DFT results

At the r²SCAN level, YMnGe in Pnma shows a largest phonon frequency in the Brillouin zone of 227 cm-1, a ⟨ωph⟩ of 154 cm-1, an equivalent Debye temperature for the first phonon frequency moment of 295 K, a largest phonon band gap of 0 cm-1, a vibrational zero-point energy of 28.6 meV atom⁻¹ and a constant-volume specific heat (Cv, 298 K) of 0.329 kJ/(kg K).

At the r²SCAN level, delta′-SrSiO3 shows a largest phonon frequency in the Brillouin zone of 1096 cm-1, a zone-center wavenumber νLO of the highest longitudinal mode of 1096 cm-1, a ⟨ωph⟩ of 433 cm-1, an equivalent Debye temperature for the first phonon frequency moment of 830 K, a largest phonon band gap of 123 cm-1 and a vibrational zero-point energy of 80.5 meV atom⁻¹.